DFT results

monoclinic OsSbTe in P21/c, no. 14
functional: DFT-r2SCAN
remark: doubtful: two programs disagree under PBEsol
formation energy from the elements: -0.16 eV atom⁻¹

Ge2S3Te, free-standing 2D crystal
functional: DFT (LDA)
remark: doubtful: it includes the strain energy of another functional's geometry
formation energy from the elements: -0.19 eV atom⁻¹

rhombohedral IrKS2 in R3m, no. 160
functional: DFT-r2SCAN
formation energy from the elements: -0.89 eV atom⁻¹

monoclinic VZr2Te4 in C2/m, no. 12
functional: DFT-r2SCAN
formation energy from the elements: -0.95 eV atom⁻¹

monoclinic Ni12Co5FeMn2 in Pm, no. 6
functional: DFT-r2SCAN
formation energy from the elements: -0.08 eV atom⁻¹

Nb2MoZn in P4/mmm
functional: DFT-r2SCAN
formation energy from the elements: -0.09 eV atom⁻¹

tetragonal Al2GaAsSb2 in I-4m2, no. 119
functional: r2SCAN+D3(BJ)-ATM
formation energy from the elements: -0.32 eV atom⁻¹

BaSr3Mg2S4Br4 in Amm2
functional: PET-MAD-S 1.6 (machine-learned potential)
formation energy from the elements: -2.24 eV atom⁻¹